Computed values

We ran HISS on trigonal SrPtTeO6 (space group P312) and found that its CBM effective mass is 2.64 m0.

We ran SG4 on rhombohedral CsRb4I5 (space group R-3m) and found that its CBM effective mass is 0.35 m0.

We ran PBEsol on triclinic Ga6AsP4Sb (space group P1) (remark: doubtful) and found that its CBM effective mass is 0.22 m0.

We ran r2SCAN+D3(BJ) on a freestanding sheet of hexagonal BiTeCl (bismuth telluride chloride) (space group P6_3mc) (2-layer) and found that its CBM effective mass is 0.18 m0.

We ran r2SCAN+rVV10 on FrNaS (space group Cmcm) and found that its CBM effective mass is 0.27 m0.

When monoclinic Cs2ZnSnTeSe3 (space group Cm) is calculated with r2SCAN, the CBM effective mass is 0.58 m0.

When rhombohedral VTe2H (space group R3m) is calculated with rVV10, the CBM effective mass is 0.71 m0.

We ran r2SCAN on monoclinic K2SnI6 (space group P2_1/c) and found that its CBM effective mass is 0.69 m0.

When a freestanding sheet of rhombohedral MgBi2Te4 (space group R-3m) (thickness 1 layer) is calculated with rVV10, the CBM effective mass is 0.10 m0.

We ran PBEsol on orthorhombic MgZnAl4O8 (space group Amm2) and found that its CBM effective mass is 0.38 m0.

We ran r2SCAN+D3(BJ) on monoclinic Ba3MoO6 (space group C2/m) and found that its CBM effective mass is 0.87 m0.

When monoclinic AgGaSTe (space group Cc) is calculated with mBEEF, the CBM effective mass is 0.13 m0.